DFT results

According to MACE-MPA-0+D3(BJ) (machine-learned potential), neutral Te on the I site (Te_I) in HfTeHI in R3m, No. 160 (28-atom cell, μi = μi(pure element)) has an energy of formation of 0.91 eV.
According to TASK, a two-dimensional crystal of PbMn2Br6 in C2/m, No. 12 (thickness of 2 layers) has a conduction-band effective mass of 2.50 m0.
According to N12, Sn substituting for Al (site 1 of 3) in In5Al3As8 in R3m (1 in 9) (remark: doubtful) has a total spin moment per cell of 0.372 Bohr magnetons and a highest spin moment of any atom of 0.053 Bohr magnetons.
At the DFT (PBEsol) level, Fe4Pt5Ni in P4/mmm, No. 123 shows an electronic density of states near the Fermi level (within about 0.4 eV) of 0.983 states/eV per atom, a spin polarization near the Fermi level of -23.83 % and a highest spin moment of any atom of 2.902 Bohr magnetons.
At the hybrid DFT (HSE06) level, a neutral In-site vacancy (V_In) (site 1 of 3) in In3Ga2N5 in R3m, No. 160 (periodic cell with 30 atoms) shows a calculated energy separation between the highest filled and lowest empty states of 0.643 eV, a total spin moment per cell of 3 Bohr magnetons and a highest spin moment of any atom of 0.614 Bohr magnetons.
According to DFT (r2SCAN), a thin (10-10)-oriented layer of Mg2Co3Ga (~8 Å thick, indexed on the ordered crystal's axes, outermost Co replaced by Ru) (remark: doubtful) has a work function Φ of 3.85 eV.
According to DFT (LDA), the (100) surface of Rb2AgAuH6 in I4/mmm, No. 139 (t_film = 5.8 Å) has a calculated min. direct gap of 3.149 eV.
According to DFT (r2SCAN), KNa2AsI6 in R3, No. 146 has a calculated largest gap near EF of 2.829 eV and a calculated energy separation between the highest filled and lowest empty states of 2.829 eV.
At the PET-OMAD-S (machine-learned potential) level, a neutral Mg vacancy (site 2 of 2) in Mg3Hf2TaN6 in C2/m (36-atom cell, from the pure elements) shows an energy of formation of 2.13 eV.
At the PET-OMat-S (machine-learned potential) level, ZrV2Ga4 in I4/mmm shows a V/N of 15.7 A^3/atom.
According to DFT (PBEsol), a neutral Ga-site vacancy (V_Ga) (site 2 of 3) in Zr4PtGa3 in Pmm2, No. 25 (periodic cell with 32 atoms) has an average outward breathing displacement of the defect's nearest neighbours of -0.034 Å and a largest atomic shift in the host crystal of 0.064 Å.
According to DFT (r2SCAN), the (11-20) surface of BaGa in P6_3/mmc, No. 194 (t_film = 16.8 Å) (remark: doubtful) has an electronic density of states near the Fermi level (within about 0.2 eV) of 1.050 states/eV per atom.
At the r2SCAN+D3(BJ)-ATM level, a neutral Se vacancy (3-fold site) in a sheet of YHSe2 (32-atom cell) (remark: doubtful) shows an E_vac − E_CBM of 4.13 eV.
At the DFT (PBEsol) level, W4C3 in R-3m shows an E_form of 0.11 eV per atom.
At the hybrid DFT (HSE06) level, a neutral Sc-site vacancy (V_Sc) in ScNi4Au in F-43m, No. 216 (periodic cell with 24 atoms) shows an electronic density of states near the Fermi level (within about 0.4 eV) of 0.619 states/eV per atom.
According to hybrid DFT (HSE06), a Cu-on-Ag substitution (Cu_Ag) in AgMnTiS4 in Imma, No. 74 (1 out of 4) (remark: doubtful: it includes the strain energy of another functional's geometry) has an energy of substitution of -0.47 eV.